Formula, Space group, System, Method, Result
HfTi3O8, C2/m, [001] axis strained uniaxially by -0.8%, GGA-PBE, longest Ti bond length in the first coordination shell 2.039 angstrom; mean transverse normal strain 0.289 %
Pb3ZrTi2O9, Pmm2, -, r²SCAN, longest Ti bond length in the first coordination shell 2.025 angstrom
ZrTi3Si4, Cc, (001)-plane biaxial strain: +0.75%, GGA-PBE, longest Ti bond length in the first coordination shell 2.874 angstrom; strain perpendicular to the (001) plane -0.385 %
SbTiNbO6, P-1, -1% biaxial strain in the (001) plane, r²SCAN, longest Ti bond length in the first coordination shell 2.143 angstrom; strain perpendicular to the (001) plane 0.663 %
Ba3ZrTi2O9, Amm2, (001)-plane biaxial strain: +1%, r²SCAN, longest Ti bond length in the first coordination shell 2.118 angstrom; strain perpendicular to the (001) plane -0.483 %
HfTi3N4, Cmmm, (100)-plane biaxial strain: +3%, r²SCAN, longest Ti bond length in the first coordination shell 2.225 angstrom; strain perpendicular to the (100) plane -1.683 %
TiMoSi2, Pmc21, -, GGA-PBE, longest Ti bond length in the first coordination shell 2.647 angstrom
La3TiAl2O9, Cmmm, (001)-plane biaxial strain: +0.8%, r²SCAN, longest Ti bond length in the first coordination shell 2.007 angstrom; strain perpendicular to the (001) plane -0.717 %
TiSn2Si3O12, P2, +2% biaxial strain in the (100) plane, GGA-PBEsol, longest Ti bond length in the first coordination shell 1.807 angstrom; strain perpendicular to the (100) plane -0.725 %
HfTi7N8, P2/m, (100)-plane biaxial strain: -0.5%, GGA-PBEsol, longest Ti bond length in the first coordination shell 2.166 angstrom; strain perpendicular to the (100) plane 0.305 %
Hf3TiN4, Pmm2, -, r²SCAN, longest Ti bond length in the first coordination shell 2.217 angstrom
TiWO5, Pmn21, under 10 GPa, r²SCAN, longest Ti bond length in the first coordination shell 1.696 angstrom; ΔV/V_0 -5.531 %
Ti3WSi8, Amm2, -, GGA-PBE, longest Ti bond length in the first coordination shell 2.820 angstrom
Zr4TiN5, C2/m, (001)-plane biaxial strain: +3%, GGA-PBE, longest Ti bond length in the first coordination shell 2.287 angstrom; strain perpendicular to the (001) plane -1.778 %
Sr2HfTiO6, Amm2, (001)-plane biaxial strain: -2%, GGA-PBEsol, longest Ti bond length in the first coordination shell 1.885 angstrom; strain perpendicular to the (001) plane 1.635 %
ZrTiO4, Cmmm, +0.8% biaxial strain in the (100) plane, GGA-PBE, longest Ti bond length in the first coordination shell 2.026 angstrom; strain perpendicular to the (100) plane -0.372 %
Hf2TiMoC4, C2/m, [010] axis strained uniaxially by -0.5%, r²SCAN, longest Ti bond length in the first coordination shell 2.209 angstrom; mean transverse normal strain 0.104 %
Ti2TaNbSi2Ge2, Pmm2, -, GGA-PBE, longest Ti bond length in the first coordination shell 3.070 angstrom
Hf2TiNbN4, Pmn21, (001)-plane biaxial strain: -2%, GGA-PBE, longest Ti bond length in the first coordination shell 2.251 angstrom; strain perpendicular to the (001) plane 1.171 %
Mg3Ti2O7, Cmc21, (001)-plane biaxial strain: +1.2%, GGA-PBEsol, longest Ti bond length in the first coordination shell 2.043 angstrom; strain perpendicular to the (001) plane -0.850 %
Ti3NiSi4, Pm, +2% biaxial strain in the (001) plane, GGA-PBEsol, longest Ti bond length in the first coordination shell 2.844 angstrom; strain perpendicular to the (001) plane -3.354 %
titanium trisulfide (TiS3), P21/m, (001)-plane biaxial strain: +0.75%, PBE+D3(BJ), longest Ti bond length in the first coordination shell 2.625 angstrom; strain perpendicular to the (001) plane -0.315 %
TiMoP, Pmn21, +2.4% biaxial strain in the (001) plane, GGA-PBEsol, longest Ti bond length in the first coordination shell 2.817 angstrom; strain perpendicular to the (001) plane -1.631 %
TiFeO4, C222, -1.5% uniaxial strain along [110], GGA-PBEsol, longest Ti bond length in the first coordination shell 1.996 angstrom; mean transverse normal strain 0.620 %
La2Ti2O7, Cmc21, +3% biaxial strain in the (001) plane, r²SCAN, longest Ti bond length in the first coordination shell 2.152 angstrom
SrTiO3, Imma, -, GGA-PBE, longest Ti bond length in the first coordination shell 1.974 angstrom
Ti3VSi4, Pm, under 15 GPa, GGA-PBEsol, longest Ti bond length in the first coordination shell 2.657 angstrom; ΔV/V_0 -7.599 %
Ta2TiC3, Immm, (010)-plane biaxial strain: -1.5%, GGA-PBE, longest Ti bond length in the first coordination shell 2.229 angstrom; strain perpendicular to the (010) plane 0.497 %
TiSi2O6, C222, [010] axis strained uniaxially by -0.8%, GGA-PBE, longest Ti bond length in the first coordination shell 1.813 angstrom; mean transverse normal strain 0.257 %
Ba2SnTiO6, Amm2, (001)-plane biaxial strain: +1%, GGA-PBEsol, longest Ti bond length in the first coordination shell 1.969 angstrom; strain perpendicular to the (001) plane -0.596 %
NaTiSi2O6 pyroxene, C2/c, [100] axis strained uniaxially by -1.5%, GGA-PBE, longest Ti bond length in the first coordination shell 2.127 angstrom; mean transverse normal strain 0.380 %
titanium orthosilicate (TiSiO4), C2/m, [010] axis strained uniaxially by +1.5%, r²SCAN, longest Ti bond length in the first coordination shell 1.949 angstrom; mean transverse normal strain -0.404 %